compound; theory; remark; log10 of the forward rate constant in s⁻¹ (200 °C); log10 of the forward rate constant in s⁻¹ (300 °C); log10 of the forward rate constant in s⁻¹ (400 °C); log10 of the backward rate constant in s⁻¹ (300 °C, per site at unit coverages)
COOH* → CO* + OH* over the Si-terminated (011) facet of RhSi (MnP-type structure, b < a < c); harmonic transition-state theory on RPBE//rev-vdW-DF2; the saddle is mainly another motion than the bond's breaking; 4.7; 6.2; 7.3; -4.6